Calculated properties

DD-PBE0 on HSE06 geometries predicts that fluorine replacing carbon next to a nitrogen interstitial (F_C–N_i) in 4H-carborundum (4H polytype, charge +1, spin 1/2, on the hexagonal site of C, about Cs symmetry, nucleus: F with 1 Si at 1.62 Å, part of the defect, 1.96 Å from the atom with the most spin) (remark: a lower, rearranged state exists) has an isotropic ¹⁹F hyperfine coupling constant of 506 MHz, an anisotropic ¹⁹F hyperfine constant b (A∥ = a + 2b) of 173 MHz and an atomic spin population (Voronoi partitioning) of 0.087 electrons.
HSE06 gives fluorine replacing oxygen (F_O) in monoclinic zirconium(IV) oxide [No. 14] (charge 0, spin 1/2, on the O site with 3 Zr at a mean 2.09 Å, about C1 symmetry, nucleus: F with 3 Zr at 2.19 to 2.28 Å and 1 O at 2.49 Å, part of the defect, 2.22 Å from the atom with the most spin) (remark: in a test radical the isotropic part was over 25% off the all-electron value) an isotropic ¹⁹F hyperfine coupling constant of 6.19 MHz and an anisotropic ¹⁹F hyperfine constant b (A∥ = a + 2b) of 6.54 MHz.
r2SCAN on HSE06 geometries gives a silicon vacancy next to a fluorine interstitial (V_Si–F_i) in diamond cubic elemental silicon [No. 227] (charge 0, spin 1/2, about Cs symmetry, nucleus: F with 1 Si at 1.64 Å, part of the defect, 2.88 Å from the atom with the most spin) (remark: in a test radical the isotropic part was over 25% off the all-electron value) an isotropic ¹⁹F hyperfine coupling constant of 146 MHz and an anisotropic ¹⁹F hyperfine constant b (A∥ = a + 2b) of 18.2 MHz.
r2SCAN on HSE06 geometries gives fluorine replacing oxygen (F_O) in cubic yttrium sesquioxide (charge 0, spin 1/2, about C1 symmetry, nucleus: F with 4 Y at 2.33 to 2.60 Å, part of the defect, 2.6 Å from the atom with the most spin) (remark: this charge is never the stable one; in a test radical the isotropic part was over 25% off the all-electron value) an isotropic ¹⁹F hyperfine coupling constant of 86.4 MHz and an anisotropic ¹⁹F hyperfine constant b (A∥ = a + 2b) of 5.77 MHz.
HSE06 gives fluorine replacing oxygen next to a hydrogen interstitial (F_O–H_i) in alpha-aluminum(III) oxide (charge +1, spin 1/2, about C1 symmetry, nucleus: F with 4 Al at 1.93 to 2.20 Å and 1 H at 2.01 Å, part of the defect, 2.01 Å from the atom with the most spin) (remark: this charge is never the stable one; in a test radical the isotropic part was over 25% off the all-electron value) an isotropic ¹⁹F hyperfine coupling constant of 311 MHz and an anisotropic ¹⁹F hyperfine constant b (A∥ = a + 2b) of 59.9 MHz.
HSE06 predicts that arsenic replacing silicon next to a fluorine interstitial (As_Si–F_i) in α-quartz silicon(IV) oxide [No. 154] (charge +1, spin 1/2, about C1 symmetry, nucleus: F with 1 O at 1.93 Å, part of the defect and with the most spin) (remark: in a test radical the isotropic part was over 25% off the all-electron value) has an isotropic ¹⁹F hyperfine coupling constant of 562 MHz and an anisotropic ¹⁹F hyperfine constant b (A∥ = a + 2b) of 1001 MHz.
r2SCAN on HSE06 geometries gives fluorine replacing oxygen next to a germanium vacancy (F_O–V_Ge) in rutile germanium(IV) oxide [No. 136] (charge -2, spin 1/2, about Cs symmetry, nucleus: F with 2 Ge at 1.90 to 1.91 Å, part of the defect, 3.97 Å from the atom with the most spin) (remark: in a test radical the isotropic part was over 25% off the all-electron value) an isotropic ¹⁹F hyperfine coupling constant of -0.66 MHz and an anisotropic ¹⁹F hyperfine constant b (A∥ = a + 2b) of 0.95 MHz.
HSE06 predicts that fluorine replacing oxygen next to a fluorine interstitial (F_O–F_i) in monoclinic hafnium(IV) oxide (charge -1, spin 1/2, on the O site with 3 Hf at a mean 2.08 Å, about C1 symmetry, nucleus: F with 3 Hf at 2.18 to 2.30 Å, 1 F at 2.23 Å and 1 O at 2.39 Å, part of the defect, 2.3 Å from the atom with the most spin) (remark: in a test radical the isotropic part was over 25% off the all-electron value) has an isotropic ¹⁹F hyperfine coupling constant of 5.44 MHz and an anisotropic ¹⁹F hyperfine constant b (A∥ = a + 2b) of 4.91 MHz.
r2SCAN on HSE06 geometries predicts that fluorine replacing oxygen next to a zinc vacancy (F_O–V_Zn) in zincite (zinc monoxide) (charge +1, spin 1, about Cs symmetry, nucleus: F with 3 Zn at 2.05 to 2.06 Å, part of the defect, 3.61 Å from the atom with the most spin) (remark: in a test radical the isotropic part was over 25% off the all-electron value) has an isotropic ¹⁹F hyperfine coupling constant of -1.51 MHz and an anisotropic ¹⁹F hyperfine constant b (A∥ = a + 2b) of 1.30 MHz.
r2SCAN on HSE06 geometries predicts that oxygen replacing nitrogen next to a fluorine interstitial (O_N–F_i) in wurtzite gallium mononitride [No. 186] (charge +1, spin 1/2, about C1 symmetry, nucleus: F with 1 Ga at 1.84 Å, part of the defect, 2.18 Å from the atom with the most spin) (remark: this charge is never the stable one; in a test radical the isotropic part was over 25% off the all-electron value) has an isotropic ¹⁹F hyperfine coupling constant of 306 MHz and an anisotropic ¹⁹F hyperfine constant b (A∥ = a + 2b) of 124 MHz.
r2SCAN on HSE06 geometries gives fluorine replacing oxygen next to a gallium vacancy (F_O–V_Ga) in β-gallium sesquioxide (charge +1, spin 3/2, on the Ga site with 4 O at a mean 1.84 Å and the O site with 3 Ga at a mean 1.91 Å, about Cs symmetry, nucleus: F with 2 Ga at 1.96 Å, part of the defect, 3.06 Å from the atom with the most spin) (remark: the ground state is unsure; in a test radical the isotropic part was over 25% off the all-electron value) an isotropic ¹⁹F hyperfine coupling constant of -0.78 MHz and an anisotropic ¹⁹F hyperfine constant b (A∥ = a + 2b) of 2.66 MHz.
r2SCAN on HSE06 geometries predicts that fluorine replacing oxygen (F_O) in hafnium zirconate [No. 7] (polar orthorhombic phase, Hf and Zr in alternate (001) planes, charge 0, spin 1/2, on the O site with 1 Hf and 2 Zr at a mean 2.11 Å, about C1 symmetry, nucleus: F with 2 Zr at 2.20 to 2.30 Å, 1 Hf at 2.23 Å and 1 O at 2.47 Å, part of the defect, 2.2 Å from the atom with the most spin) (remark: in a test radical the isotropic part was over 25% off the all-electron value) has an isotropic ¹⁹F hyperfine coupling constant of 5.49 MHz and an anisotropic ¹⁹F hyperfine constant b (A∥ = a + 2b) of 6.41 MHz.